DFT results

| compound | symmetry | case | functional | remark | result |
|---|---|---|---|---|---|
| HfO₂ | - | primary O recoil, monoclinic baddeleyite structure, axes a < b < c, β = 99°, bonded to 4 Hf, 192-atom cell at 0 K, kicked along [-1 0.34 0.28], 20° from pointing at a bonded neighbour, on a line that passes 0.7 Å from the Hf atom 2.0 Å ahead, one trajectory after a recoil of 29.7 eV | r²SCAN molecular dynamics | the pseudopotentials are a few % off in the closest collision | excess potential energy over the defect-free crystal at t = 28.26 fs 12.19 eV; excess potential energy over the defect-free crystal at t = 42.46 fs 16.88 eV; excess potential energy over the defect-free crystal at t = 61.99 fs 18.01 eV; excess potential energy over the defect-free crystal at t = 92.83 fs 18.09 eV; excess potential energy over the defect-free crystal at t = 140.58 fs 17.66 eV; excess potential energy over the defect-free crystal at t = 210.61 fs 16.63 eV |
| monoclinic ZrO2 | P21/c | W on Zr's site, net spin 0 μB at charge +2 and 1 μB at charge +1 | r2SCAN | this method missed its lab check | (+1/+2) defect level above the top of the valence band 2.37 eV; (+1/+2) defect level below the bottom of the conduction band 1.78 eV |
| B2 RuAl | #221 | gallium-on-ruthenium substitution | RPBE | not checked against measurements | isotropic elastic dipole (positive for lattice expansion) 4.0 eV |
| the gas-phase reaction SiMe3(OEt) → SiHMe3 + MeCHO | - | - | PBE0-D3(BJ) | not checked against measurements | ΔH‡ (298 K), one step 286.7 kJ/mol; ΔS‡ (298 K, 1 bar), one step -9 J/(mol K) |